Calculated properties

r2SCAN meta-GGA predicts that intermetallic BaCuAl(111) [P2_13] has a surface energy of 0.85 J m⁻².
r2SCAN+rVV10 gives the (110) surface of Al2SbAs [Pmn21] a surface energy of 0.70 J m⁻².
r2SCAN meta-GGA gives the (01-12) surface of hafnium titanium nitride HfTi4N5 [R-3m] a surface energy of 1.89 J m⁻².
DFT (PBEsol) predicts that the (100) surface of ThSiS4 [P21/c] has a surface energy of 0.33 J m⁻².
r2SCAN+rVV10 predicts that Ba7KSb3Te3(3-1-21) [R3] has a surface energy of 0.57 J m⁻².
r2SCAN meta-GGA predicts that the (001) surface of TaPd3 [Pmmn] has a surface energy of 2.05 J m⁻².
r2SCAN meta-GGA gives the (210) surface of Cs2AuSi [I-42m] (remark: perhaps lowered by a distortion) a surface energy of 0.10 J m⁻².
r2SCAN meta-GGA predicts that the (210) surface of lithium magnesium chloride Li2MgCl4 [Fd-3m] has a surface energy of 0.31 J m⁻².